At the r2SCAN+rVV10 level, tetragonal Bi₂Ca₂Sr₂S (I4/mmm, tetragonal) shows a ratio of bulk modulus to shear modulus of 1.45, a longitudinal sound velocity v_L of 3.88 km/s, a shear sound velocity of 2.33 km/s, a v_m of 2.57 km/s, a Debye temperature of 238 K and a κ_L,min of 0.46 W/(m·K).

At the r²SCAN level, hexagonal La₂OSeF₂ (P6₃/m, hexagonal) shows a ratio of bulk modulus to shear modulus of 1.98, a longitudinal sound velocity v_L of 4.77 km/s, a shear sound velocity of 2.62 km/s, a v_m of 2.92 km/s, a Debye temperature of 326 K and a κ_L,min of 0.78 W/(m·K).

At the r²SCAN level, Y3Mg3Ag2Ga (P-62m) shows a number of electrons in occupied 4p states per Ga atom of 3.4 and a centroid of the occupied Ga 4p PDOS (E_F = 0) of -2.07 eV.

At the r2SCAN+U level, tetragonal NiSr₂SbO₆ (I4/m, tetragonal) shows a m*_DOS (electrons) of 5.2 m₀, an effective conduction band density of states (300 K) of 3e+20 per cm³, an energy offset of the next same-spin conduction band of 4.89 eV, a ΔE from CBM to opposite-spin CBM of 1.35 eV, a valence-band hole effective mass of 0.96 m₀ and a m_h* (DOS) of 0.76 m₀.